DFT results

compound & symmetry & case & theory & E$_{rel}$ (reference: R$\bar{3}$ ordering, 25% unlike pairs) [meV/atom] \\
\hline
NiGeO3 & R32 & R32 order with 75% unlike pairs & rigid-ion Morse (force field) & 28.58 \\